Crystal & System & Theory & Remark & Result \\
\hline
Σ5 (310)[001] symmetric tilt GB in CsCl-type RuAl with Co on Ru sites & GB solute coverage = 1.18 atoms nm⁻² & PBEsol + Landauer transport & the same calculation in r2SCAN missed its lab check on pure metals' clean boundaries; what a magnetic solute adds depends strongly on the functional; may not be converged & additional specific resistance due to the solute -0.17 fΩ m²; RA 2.07 fΩ m²; 1 − T̄ (T̄ = mean electron transmission probability) 73.1 %; Landauer conductance divided by cross-sectional area 0.3528 ×10¹⁵ S/m² \\
Ta in bcc Mo (at the Σ7 (321)[$\bar{1}$11] STGB) & dopant on Mo site, 5.38 dopant atoms/nm² & PBEsol + Landauer transport & the same calculation in r2SCAN missed its lab check on pure metals' clean boundaries; the solute changed the boundary's structure; may not be converged & additional specific resistance due to the solute 0.093 fΩ m²; RA 0.831 fΩ m²; 1 − T̄ (T̄ = mean electron transmission probability) 50.6 %; Landauer conductance divided by cross-sectional area 0.6087 ×10¹⁵ S/m² \\
Ag at the Σ19 (331)[1-10] symmetric tilt grain boundary in fcc Cu & dopant on Cu site, 3.59 dopant atoms/nm² & PBEsol + Landauer transport & the same calculation in r2SCAN missed its lab check on pure metals' clean boundaries; may not be converged & additional specific resistance due to the solute 0.054 fΩ m²; RA 0.306 fΩ m²; 1 − T̄ (T̄ = mean electron transmission probability) 26.2 %; Landauer conductance divided by cross-sectional area 0.8546 ×10¹⁵ S/m² \\
interstitial N at the asymmetric 70° grain boundary (10 -6 -4 1)/(8 -6 -2 -9) in hcp Ru & site ranked 1 of 130 from the most stable by a learned potential, 0.99 solute atoms per nm² & r2SCAN + Landauer transport & this method missed its lab check on pure metals' clean boundaries & additional specific resistance due to the solute -0.027 fΩ m²; RA 0.733 fΩ m²; mean electron reflectivity seen from the (10 $\bar{6}$ $\bar{4}$ 1) grain 50.7 %; mean electron reflectivity seen from the (8 $\bar{6}$ $\bar{2}$ $\bar{9}$) grain 56.6 %; Landauer conductance divided by cross-sectional area 0.7317 ×10¹⁵ S/m² \\
fcc Rh Σ5 (310)[001] symmetric tilt grain boundary with Cu segregant & dopant on Rh site, 1.09 dopant atoms/nm² & LAK + Landauer transport & the same calculation in r2SCAN missed its lab check on pure metals' clean boundaries; may not be converged & additional specific resistance due to the solute 0.018 fΩ m²; RA 0.521 fΩ m²; 1 − T̄ (T̄ = mean electron transmission probability) 55.4 %; Landauer conductance divided by cross-sectional area 1.063 ×10¹⁵ S/m² \\
W substituting for Ni at the Σ3 (112)[1-10] symmetric tilt grain boundary in CsCl-type NiAl & 1.24 solute atoms per nm² & LAK + Landauer transport & the same calculation in r2SCAN missed its lab check on pure metals' clean boundaries; may not be converged & additional specific resistance due to the solute 0.331 fΩ m²; RA 0.637 fΩ m²; 1 − T̄ (T̄ = mean electron transmission probability) 40.0 %; Landauer conductance divided by cross-sectional area 0.6269 ×10¹⁵ S/m² \\